Calculated properties

Rb2CaCl3F (space group Immm, no. 71) | r2SCAN+rVV10 | energy offset between the first and second valence bands 0.02 eV
NaGaAs (space group C2/m, no. 12) | r2SCAN | energy offset between the first and second valence bands 0.61 eV
Ba2UO2N2 (space group I4/mmm, no. 139) | r2SCAN | energy offset between the first and second valence bands 1.33 eV
BaV8O21 (space group P-1, no. 2) | r2SCAN | energy offset between the first and second valence bands 0.03 eV